{"compound": "La12TaSb3O28", "space_group": "C2/m", "method": "r2SCANh", "total magnetic moment per atom [Bohr magnetons per atom]": 0.00}
{"compound": "AlZr31N32", "space_group": "Pm-3m", "method": "r2SCAN", "total magnetic moment per atom [Bohr magnetons per atom]": 0.00}
{"compound": "BaZn2O3 (barium zinc oxide)", "space_group": "Immm", "method": "r2SCAN", "total magnetic moment per atom [Bohr magnetons per atom]": 0.00}
{"compound": "intermetallic Ta24NbW7", "space_group": "Fm-3m", "method": "r2SCAN", "total magnetic moment per atom [Bohr magnetons per atom]": 0.00}
{"compound": "intermetallic Ti2In3", "space_group": "P4/m", "method": "PBEsol", "total magnetic moment per atom [Bohr magnetons per atom]": 0.00}
{"compound": "Sc2Rh6B (scandium rhodium boride)", "space_group": "Fm-3m", "method": "r2SCAN", "total magnetic moment per atom [Bohr magnetons per atom]": 0.00}
{"compound": "Mg5Rh14B10 (magnesium rhodium boride)", "space_group": "Fmmm", "method": "r2SCAN", "total magnetic moment per atom [Bohr magnetons per atom]": 0.00}
{"compound": "K2CoO2 (potassium cobalt oxide)", "space_group": "P21/c", "method": "r2SCAN", "total magnetic moment per atom [Bohr magnetons per atom]": 0.00}
{"compound": "Y15RuO16(O2)8", "space_group": "Cm", "method": "r2SCAN", "remark": "the magnetic order is undecided", "total magnetic moment per atom [Bohr magnetons per atom]": 0.10}
{"compound": "B2 ZrRh", "method": "r2SCAN", "total magnetic moment per atom [Bohr magnetons per atom]": 0.00}
{"compound": "intermetallic LiY3Ga2", "space_group": "P4/mmm", "method": "r2SCAN", "total magnetic moment per atom [Bohr magnetons per atom]": 0.00}
{"compound": "Sc8Te (scandium telluride)", "space_group": "I4/mmm", "method": "PBEsol", "total magnetic moment per atom [Bohr magnetons per atom]": 0.00}
{"compound": "Rh2AlGe2", "space_group": "P-3m1", "method": "r2SCAN", "total magnetic moment per atom [Bohr magnetons per atom]": 0.00}
{"compound": "intermetallic Fe3Pt4Ag", "space_group": "P4/mmm", "method": "r2SCAN", "total magnetic moment per atom [Bohr magnetons per atom]": 1.44}
{"compound": "In2V2O7 (indium vanadium oxide)", "space_group": "C2/m", "method": "r2SCAN+U+rVV10", "remark": "the magnetic order is undecided", "total magnetic moment per atom [Bohr magnetons per atom]": 0.18}
{"compound": "FeTa2S6", "space_group": "C2/m", "method": "r2SCAN+rVV10", "remark": "the magnetic order is undecided", "total magnetic moment per atom [Bohr magnetons per atom]": 0.00}
{"compound": "Zn2GeO4", "space_group": "R-3", "method": "HSE06", "total magnetic moment per atom [Bohr magnetons per atom]": 0.00}
{"compound": "Ca11Mg(O2)6F12", "space_group": "P1", "method": "r2SCAN", "total magnetic moment per atom [Bohr magnetons per atom]": 0.00}
{"compound": "intermetallic Pr2PtZn", "space_group": "Fm-3m", "method": "r2SCAN", "remark": "4f moments left out", "total magnetic moment per atom [Bohr magnetons per atom]": 0.00}
{"compound": "arsenopyrite-type RuSbS", "method": "r2SCAN", "total magnetic moment per atom [Bohr magnetons per atom]": 0.00}
{"compound": "intermetallic MnAu4", "space_group": "I4/m", "method": "r2SCAN", "total magnetic moment per atom [Bohr magnetons per atom]": 0.87, "experiment": "saturation moment per atom 0.83 μB (macroscopic magnetization)"}
{"compound": "K2VS2F", "space_group": "P-3m1", "method": "r2SCAN", "remark": "the magnetic order is undecided", "total magnetic moment per atom [Bohr magnetons per atom]": 0.33}
{"compound": "Sc4ZrN5", "space_group": "C2/m", "method": "r2SCAN", "total magnetic moment per atom [Bohr magnetons per atom]": 0.00}
{"compound": "GaGe2Bi", "space_group": "I-42d", "method": "r2SCAN+rVV10", "total magnetic moment per atom [Bohr magnetons per atom]": 0.00}
{"compound": "intermetallic SmPd2Ga2", "space_group": "I4/mmm", "method": "r2SCAN", "remark": "4f moments left out", "total magnetic moment per atom [Bohr magnetons per atom]": 0.00}
{"compound": "HfNiAu", "space_group": "I4mm", "method": "r2SCAN", "total magnetic moment per atom [Bohr magnetons per atom]": 0.00}
{"compound": "K2Y4Cu4Se9 (potassium yttrium copper selenide)", "space_group": "C2/m", "method": "r2SCAN", "total magnetic moment per atom [Bohr magnetons per atom]": 0.00}
{"compound": "Sr8Pd23TaO32 (strontium palladium tantalum oxide)", "space_group": "Imm2", "method": "r2SCAN", "total magnetic moment per atom [Bohr magnetons per atom]": 0.00}
{"compound": "orthorhombic BiSbSe3", "method": "r2SCAN+rVV10", "total magnetic moment per atom [Bohr magnetons per atom]": 0.00}
{"compound": "intermetallic MgRhSn4", "space_group": "I4/mcm", "method": "r2SCAN", "total magnetic moment per atom [Bohr magnetons per atom]": 0.00}
{"compound": "InGa16Al15As32", "space_group": "I-42m", "method": "r2SCANh", "total magnetic moment per atom [Bohr magnetons per atom]": 0.00}
{"compound": "BaEuF5 (barium europium fluoride)", "space_group": "C2/c", "method": "r2SCAN", "remark": "the magnetic order is undecided", "total magnetic moment per atom [Bohr magnetons per atom]": 0.00}